Simulation summary

[r2SCAN] InGaZnO4 in the amorphous state, In atom (neighbours O at 2.05, 2.06, 2.13 and 2.39 Å; H at 1.91 Å; nearest metal Zn at 3.17 Å; 1.86 Å from the defect) at an O vacancy holding one H (charge +1; as H on metal; the missing O was bonded to 3 In and 1 Ga; nearest metals In at 1.9 Å, In at 2.1 Å, Ga at 2.4 Å, In at 2.4 Å and Ga at 3.3 Å) (remark: such values missed their lab check, which had only other elements; a learned potential made the glass; includes a lasting rearrangement of the glass): ¹¹⁵In NQCC (C_Q) = 275 MHz, electric field gradient asymmetry parameter = 0.76